formula	case	functional	remark	interlayer slip barrier per unit interface area [meV/Å²]	interlayer shear strength [MPa]	2D stiffness coefficient C11 of a single layer [N/m]	2D stiffness coefficient C12 of a single layer [N/m]
MoSSe homobilayer with atomic sequence Se-Mo-S-S-Mo-Se from the bottom, on the sliding pathway from AbA BcB to AbA CaC	at +2% biaxial strain, sites lettered from the bottom, anions in capitals	r²SCAN+rVV10	not checked against measurements	1.811	479	114.5	28.1